With DFT (r2SCAN), we obtain for SnPb3Se2Te2 (Imm2) (remark: doubtful: the cell and its end members may not have kept one structure) an energy of mixing from Pb2SeTe and Sn2SeTe in the I41/amd structure of 3.357 meV/atom.